Calculated properties

the reaction SiH3F* → SiH3* + F* on Si-terminated ZrSi2(021) (axes c < a < b)
functional: harmonic transition-state theory on optB88-vdW//rev-vdW-DF2
remark: the same calculation in rev-vdW-DF2 missed its lab check on barriers; DFT didn't follow the whole path
log10(kf/s⁻¹) at 200 °C: 6.5
log10(kf/s⁻¹) at 300 °C: 7.4
log10(kf/s⁻¹) at 400 °C: 8.0
log10(k_rev/s⁻¹) at 300 °C, per site at unit coverages: -0.6
log10 of the probability of reaction per surface impingement from the gas at 300 °C: -4.2

zinc blende CdTe, antimony dopant on a cadmium site (SbCd), spin magnetic moments of 0 and 1 μB in charge states +1 and 0, respectively
functional: HSE06 + one-dimensional multiphonon theory
remark: one vibration describes it poorly; other routes probably dominate; such values missed their lab check badly, and real capture can be far faster
electron capture cross section by direct multiphonon emission at 300 K for the defect in charge state +1: 2.3e-16 cm²
electron capture cross section by direct multiphonon emission at 150 K for the defect in charge state +1: 4.1e-18 cm²
electron capture cross section by direct multiphonon emission at 450 K for the defect in charge state +1: 6.9e-16 cm²
electron capture coefficient Cn at 300 K by direct multiphonon capture, initial charge state +1: 8.4e-09 cm³/s
activation energy of the electron capture cross-section near 300 K, charge state +1: 0.09 eV

amorphous InZnO_x (In/Zn = 1/5), O atom (bonded to 1 In and 3 Zn; 3.28 Å from the defect) at an O vacancy holding one H (charge -1; as H on metal; the missing O was bonded to 1 In and 3 Zn; nearest metals Zn at 1.7 Å, Zn at 1.9 Å, In at 2.1 Å, Zn at 2.6 Å and Zn at 2.9 Å)
functional: HSE06 on r2SCAN geometries
remark: such values missed their lab check; a learned potential made the glass; it may ionize in a larger cell; metals trap two of the electrons, and in HSE06 such forms are almost never as stable as charge +1
¹⁷O quadrupolar coupling constant C_Q: -2.33 MHz

MgO₂Zn (space group #26), interstitial argon atom (Arᵢ), ordered alloy
functional: r2SCAN with HSE06 band edges
remark: the carriers may be the host's own; a lower state may be missing; the guest may have taken a host atom's site; an unsure finite-size correction; the host's gap may be too narrow; the carriers probably lie mostly on the host's atoms
(2+/0) level relative to the valence band maximum: 1.26 eV
(2+/0) level's depth below the conduction band minimum: 2.61 eV